Simulation summary

## potassium sodium hafnium oxide (K₃NaHf₂O₆) in C2/m, no. 12
r2SCAN results
ΔE(VB1–VB2): 0.00 eV

## strontium aluminosilicate in P-3c1, no. 165
r2SCAN results
ΔE(VB1–VB2): 0.00 eV

## C₁₂H₁₄O₆ in C222₁, no. 20
r2SCAN+rVV10 results
ΔE(VB1–VB2): 0.00 eV

## C₁₂H₂₂N₆O₁₀ in P-1, no. 2
r2SCAN+rVV10 results
ΔE(VB1–VB2): 0.00 eV

## thallium radium bromide (Tl₂RaBr₈) in C2/m, no. 12
r2SCAN+rVV10 results
ΔE(VB1–VB2): 0.05 eV

## Na₂TiSb₂S₆ in C2/m, no. 12
r2SCAN results
ΔE(VB1–VB2): 1.56 eV

## yttrium oxyselenide in P-3m1, no. 164
r2SCAN results
ΔE(VB1–VB2): 0.00 eV

## C16H18NO3P in P-1
r2SCAN+rVV10 results
ΔE(VB1–VB2): 0.01 eV

## Dy(HCO2)3 in R3m
r2SCAN results
ΔE(VB1–VB2): 0.00 eV

## calcium gallium bromide (CaGa₂Br₈) in C2/m, no. 12
r2SCAN+rVV10 results
ΔE(VB1–VB2): 0.01 eV

## cesium samarium actinium telluride (Cs₃Sm₂AcTe₆) in C2/m, no. 12
r2SCAN+rVV10 results
ΔE(VB1–VB2): 0.00 eV

## cesium potassium aluminum phosphide (Cs₂KAlP₂) in Ibam, no. 72
r2SCAN+rVV10 results
ΔE(VB1–VB2): 0.30 eV